Computed values

Task: estimate the HSE06 result for substitutional Mo on the In site complexed with the O self-interstitial in c-In2O3 (charge 0, spin 1/2, on the In site with 6 O at a mean 2.19 Å, about C1 symmetry, nucleus: In with 6 O at 2.12 to 2.22 Å, 3.32 Å from the atom with the most spin) (remark: the isotropic part lacks core polarization).
Answer: isotropic ¹¹⁵In hyperfine coupling a 117 MHz and axial ¹¹⁵In hyperfine coupling b (A∥ = a + 2b) 1.75 MHz